a-Ag11Te89 (at.%) | r2SCAN+rVV10 (remark: a learned potential made the glass; this method failed its lab check; its conductivities tend to be low) | thermal conductivity (Allen-Feldman, 600 K) 0.165 W/(m·K)
amorphous Sn44In29Zn17W10 oxide | r2SCAN with HSE06's shift (remark: a learned potential made the glass) | calculated optical band gap (Tauc) 2.762 eV | refractive index (633 nm) 2.089